First-principles data

Task: estimate the rev-vdW-DF2//r²SCAN+rVV10 result for the reaction O-Co(C5H5)* + H2S → O-Co(SH)* + CpH (co-reactant's ligand exchange; following O-H* + CoCp2 → O-Co(C5H5)* + CpH; the grafted Co is bonded to one O and one OH of the surface) on α-cristobalite SiO₂(101) with single silanols (one OH per surface Si) at 4.9 per nm² (A = 1.63 nm² per surface cell) (remark: not checked against measurements; its electronic state is in doubt; the reference surface isn't in its lowest form).
Answer: E_ads of the unreacted molecule (negative = bound) -1.09 eV, energy of the separated products relative to the separated reactants 0.67 eV, E(separated products, best site found) − E(separated reactants) 0.52 eV and reaction energy from separated reactants to adsorbed products, before desorption -0.84 eV